We ran PET-OMat-S (machine-learned potential) on trigonal Ga₂AlAsSb₂ (P3m1, No. 156) (+0.75% strain applied along the [0001] axis) (remark: without LO-TO splitting) and found that its highest-frequency Γ mode without LO–TO splitting is 313 cm⁻¹.
When orthorhombic indium copper antimonide (InCu₂Sb) (Pmmm, No. 47) is calculated with DFT-LDA, the formation enthalpy is 0.3 eV/atom.
When orthorhombic potassium barium titanium oxide (KBaTi₂O₆) (Pmm2, No. 25) is calculated with GGA-PBEsol, the bulk elastic modulus is 125 GPa.
We ran TASK on rhombohedral AlGa₃Sb₃P (R3m, No. 160) and found that its calculated band-gap energy is 0.8 eV.